Computed values

compound & system & functional & remark & result \\
\hline
oxygen vacancy near the Si4O5N2/Si(001) interface & 0.3 Å into the amorphous Si4O5N2 from interface 1, total charge 0, reaction: Si-Si + HF → Si-F + H-Si & r2SCAN+rVV10 & one path at one site in one model; not checked against measurements & reverse reaction barrier 2.66 eV \\
bare (100) surface of MgO & etch step *OH + *OH → *O + H2O(g) (H2O forming from OH and a neighbouring OH; once the site has reacted with 2 HBr), 1.41 nm² cell & HSE06-D3(BJ)//r2SCAN+rVV10 & not checked against measurements; a higher saddle may lie on the way; the initial surface may have a lower form; the saddle covers only a later part of the step; the saddle covers only part of the step & reverse barrier height measured from the adsorbed product state 0.85 eV \\
bare Si(001)-2×1 surface & reaction GeH4(g) → GeH3* + H* (dissociative adsorption) at neighbouring atoms of two dimers in one row (bare Si and bare Si), 2.36 nm² cell & r2SCAN+rVV10 & this method missed its lab check on barriers; other bonds change too; the product isn't quite the equation's & activation energy of the reverse reaction 1.71 eV \\
SiO2(101) surface in the α-cristobalite phase with a silanol number of 4.9 OH/nm² (single silanols) & etch step (*O)TiF3 + HF(g) + H2O(g) → *OH + H2O(g) + TiF4(g) (HF breaking the last Ti-O back bond, with H2O as the proton's relay; once the site has reacted with 2 HF; Ti in place of the reacting Si atom; the site also has a dative bond to *OH), 1.63 nm² cell & HSE06-D3(BJ)//r2SCAN+rVV10 & r2SCAN+rVV10 missed its lab check on barriers; a higher saddle may lie on the way; the saddle covers only a later part of the step; the saddle covers only part of the step & reverse barrier height measured from the adsorbed product state 0.80 eV \\
an N dangling bond (backed by two Al and one Ga) near the interface of Si3N4 on the polar faces of Al0.25Ga0.75N & 0.8 Å into the Al0.25Ga0.75N from interface 2, the N face, (000-1), of Al0.25Ga0.75N against Si3N4, total charge 0, reaction: N-H + H′2 → N-H′ + HH′ & r2SCAN+rVV10 & one path at one site in one model; an end point may not be fully relaxed; more than one step, with one saddle converged; the path dips below its end; not checked against measurements & reverse reaction barrier 0.84 eV \\
Ru(0001) with 6.0×10¹⁴ cm⁻² Cl adsorbed on the terrace & etch step *RuO3 + *Cl → RuO3Cl(g) (the Ru is an adatom, and takes Cl from the terrace), 1.01 nm² cell & rev-vdW-DF2//r2SCAN+rVV10 & not checked against measurements; a higher saddle may lie on the way; the product is barely a minimum; the saddle may be that of another motion & E_a,rev (from the adsorbed products) 0.01 eV \\
Si dangling bond (backed by three N) near the interface of SiO2 on Si3N4 & 2.0 Å into the amorphous Si3N4 from interface 1, total charge 0, reaction: Si-H → bare Si + H on a nearby anion & HSE06 & one path at one site in one model; the products have a lower arrangement; not checked against measurements & reverse reaction barrier 1.48 eV; reaction energy 1.88 eV \\
SiO2 layer on Si(001) (model no. 2) & Si dangling bond (backed by three Si, a centre of the Pb family) near the interface, 1.2 Å into the Si from interface 2, total charge 0, reaction: Si-H + HF → Si-F + H2 & RPBE & one path at one site in one model; the products have a lower arrangement; not checked against measurements & reverse reaction barrier 1.72 eV; reaction energy -0.27 eV \\
AlN(0001), with three F for every four top Al atoms & etch step *AlF + HF(g) → *AlF-F + H (on 1 N) (HF splitting its H-F bond), at a site with one N that starts bonded to Al at 1.91, Al at 1.91, Al at 1.91 and Al at 1.91 Å, 1.00 nm² cell & HSE06-D3(BJ)//r2SCAN+rVV10 & not checked against measurements; a higher saddle may lie on the way; the polar slab has an unscreened field; the saddle covers only a later part of the step; the saddle covers only part of the step & reverse barrier height 0.81 eV \\
O vacancy near the amorphous Al2O3/amorphous In3GaZn2O8 interface & 2.1 Å into the amorphous Al2O3 from interface 2, total charge +1, reaction: H in the O vacancy → the vacancy + H on a nearby anion & HISS & one path at one site in one model; the products have a lower arrangement; not checked against measurements & reverse reaction barrier 0.53 eV; reaction energy 2.58 eV \\
a Si dangling bond (backed by two Si and one O) near the interface of HfO2/SiO2 on Si(001) & 0.6 Å into the Si from interface 1, the upper (001) face of Si against SiO2, total charge +1, reaction: Si-H + H in a bond of the channel → bare Si + H2 & r2SCAN & one path at one site in one model; the same calculation in HSE06 missed its lab check & reverse reaction barrier 0.71 eV \\
2×1-reconstructed Si(001), otherwise H-terminated & reaction Ge2H6(g) → GeH3* + GeH3* (dissociative adsorption; GeH3 goes to the Si atom and GeH3 to the Ge atom) at the two atoms of one dimer (bare Si and bare Ge), 2.36 nm² cell & ωB97M-V//r2SCAN+rVV10 & r2SCAN+rVV10 missed its lab check on barriers; a lower path may exist; other bonds change too; the product isn't quite the equation's & activation energy of the reverse reaction 1.53 eV \\
O vacancy near the amorphous HfO2/amorphous In3GaZn2O8 interface & 0.5 Å into the amorphous In3GaZn2O8 from interface 1, total charge +1, reaction: H in the O vacancy → the vacancy + H on a nearby anion & HISS & one path at one site in one model; the products have a lower arrangement; not checked against measurements & reverse reaction barrier 1.40 eV; reaction energy 0.16 eV \\
hydrogen-terminated Ge(110) surface & reaction SnH4(g) + H* → SnH3* + H2(g) (exchange with a surface group; the two bonds swap partners) at a surface Ge atom, 1.36 nm² cell & HSE06-D3(BJ)//r2SCAN+rVV10 & not checked against measurements; other bonds change too; the product isn't quite the equation's & activation energy of the reverse reaction starting from the adsorbed products 1.37 eV \\
regular Zn–O bond near the interface between amorphous InGaZnO4 and amorphous HfO2 on top of it & 0.4 Å into the amorphous HfO2 from interface 1, total charge 0, reaction: Zn-O + H2 → Zn-H + H-O & HSE06 & one path at one site in one model; the products have a lower arrangement; not checked against measurements & reverse reaction barrier 0.43 eV \\
Si dangling bond with two Ge back bonds and one Si back bond near the interface between a HfO2/SiO2 stack and Si0.75Ge0.25(001) strained to the Si lattice constant & 0.6 Å into the Si0.75Ge0.25 from interface 4, the lower (001) face of Si0.75Ge0.25 against SiO2, total charge 0, reaction: Si-H + NH3 → Si-NH2 + H2 & HISS & one path at one site in one model; the bonds that change differ from those named; an end point may not be fully relaxed; more than one step, with one saddle converged; the path dips below its end; not checked against measurements & reverse reaction barrier 1.22 eV \\
O vacancy near the amorphous HfO2/amorphous InGaZn4O7 interface & 1.8 Å into the amorphous HfO2 from interface 1, total charge 0, reaction: the O vacancy + H2 → 2 H on its cations & r2SCAN+rVV10 & one path at one site in one model; may include a change elsewhere in the stack; not checked against measurements & reverse reaction barrier 1.48 eV \\
O vacancy close to the interface between Al2O3 and the cation-terminated (001) surface of In0.5Ga0.5As & 2.0 Å into the amorphous Al2O3 from interface 1, the upper cation-terminated (001) face of In0.5Ga0.5As against Al2O3, total charge +1, reaction: H in the O vacancy → the vacancy + H on a nearby anion & r2SCAN & one path at one site in one model; the products have a lower arrangement; not checked against measurements & reverse reaction barrier 0.23 eV \\
Si_3≡Si• defect near the interface of SiO2 on Si-strained Si0.75Ge0.25(001) & 0.8 Å into the Si0.75Ge0.25 from interface 2, total charge 0, reaction: Si• + H2O → Si-OH + H & HSE06 & one path at one site in one model; the bonds that change differ from those named; the released atom ends up bonded, not free; not checked against measurements & reverse reaction barrier 0.92 eV \\
amorphous Si3N4 surface terminated with 4.3 NH2 and 4.3 NH per nm² & etch step (*N)2(*NH)Si(NH2) + HF(g) → (*N)2SiF(NH2)···*NH2 (HF adding across the Si-N back bond (to *NH), with a neighbouring group of the surface as the proton's relay), at the Si that starts bonded to N at 1.71, N at 1.71, N at 1.81 and N at 1.85 Å, 1.16 nm² cell & RPBE//r2SCAN+rVV10 & r2SCAN+rVV10 missed its lab check on barriers; a higher saddle may lie on the way; its edge-sharing tetrahedra may be unusually reactive; one patch of a glass that a learned potential made; one site of one small amorphous model; other bonds change too; the saddle covers only a later part of the step; the saddle covers only part of the step; the surface is metastable, as it has a lower form & reverse barrier height 3.70 eV \\
aminated monoclinic HfO2(001) with bridging NH2 and OH densities of 3.8 and 3.8 nm⁻² & etch step *Hf + *OH + HF(g) + H2O(g) → *Hf-F + H2O(g) + H2O(g) (HF turning OH into H2O, with H2O as the proton's relay), 1.06 nm² cell & RPBE//r2SCAN+rVV10 & not checked against measurements; a barrierless path may exist; other bonds change too; the surface is metastable, as it has a lower form & E_a,rev (from the adsorbed products) 0.87 eV; maximum energy climb along the path through desorption, from any state to a later one 0.40 eV \\
a regular Si-Si bond near the interface of SiO2 on relaxed Si0.25Ge0.75(001) & 0.7 Å into the Si0.25Ge0.75 from interface 2, total charge +1, reaction: Si-H-Si → Si-Si + H on a nearby anion & r2SCAN & one path at one site in one model; the products have a lower arrangement; not checked against measurements & reverse reaction barrier 1.29 eV; reaction energy 0.61 eV \\
a Si dangling bond (backed by three C) near the interface of SiO2 on the polar faces of 4H-SiC & 0.8 Å into the 4H-SiC from interface 1, the Si face, (0001), of 4H-SiC against SiO2, total charge 0, reaction: Si• + NH3 → Si-NH2 + H & LC-ωPBE & one path at one site in one model; an end point may not be fully relaxed; more than one step, with one saddle converged; not checked against measurements & reverse reaction barrier 0.49 eV \\
clean (111) surface of Rh & reaction AlHMe2 → AlMe2* + H* (dissociative adsorption), 0.99 nm² cell & RPBE//r2SCAN+rVV10 & r2SCAN+rVV10 missed its lab check on barriers; a higher saddle may lie on the way; its electronic state is in doubt; other bonds change too; r2SCAN+rVV10's magnetism here may be an artefact; the saddle covers only a later part of the step & activation energy of the reverse reaction 0.09 eV \\
threefold-coordinated Si atom with one dangling bond and three Si neighbours, near the interface between Al2O3 and Si(001) & 0.9 Å into the Si from interface 1, the upper (001) face of Si against Al2O3, total charge +1, reaction: Si-H + H on an anion → bare Si + H2 & HISS & one path at one site in one model; the end was held apart, and is no minimum; a doubtful saddle; no saddle lies above both ends; the same calculation in HSE06 missed its lab check & reverse reaction barrier 0.00 eV \\
near-interface V_N, Si3N4 on the polar faces of GaN & 1.2 Å into the amorphous Si3N4 from interface 1, the Ga face, (0001), of GaN against Si3N4, total charge +2, reaction: H in the N vacancy → the vacancy + H on a nearby anion & HISS & one path at one site in one model; a higher saddle may be missing; more than one step, with one saddle converged; the products have a lower arrangement; not checked against measurements & reverse reaction barrier 2.39 eV \\
bare rutile-phase TiO2(110) slab & ligand transfer O* + CCl4 → O-CCl3* + Cl*, which hands Cl to a top Ti atom (originally bonded to 5 O), 1.15 nm² cell & rev-vdW-DF2//r2SCAN+rVV10 & not checked against measurements; other bonds change too; sensitive to the slab's thickness; the saddle may be that of another motion & activation energy of the reverse reaction 2.92 eV \\
fluorinated alpha-Al2O3(0001), 15.3 F/nm² & ligand transfer F* + CCl4 → Cl* + CFCl3, which hands Cl to a top Al atom (originally bonded to 3 O and 3 F), 1.37 nm² cell & rev-vdW-DF2//r2SCAN+rVV10 & r2SCAN+rVV10 missed its lab check on barriers; a lower path may exist; a surface atom is also pulled from its site; its electronic state is in doubt & reverse barrier height referenced to an intermediate 0.38 eV \\
an O vacancy near the interface of amorphous SiO2 on amorphous InGaZnO4 (model 2) & 6.6 Å into the amorphous InGaZnO4 from interface 1, total charge +2, reaction: H in the O vacancy + H on a nearby anion → the vacancy + H2 & HSE06 & one path at one site in one model; the end is hardly a minimum; not checked against measurements & reverse reaction barrier 0.00 eV \\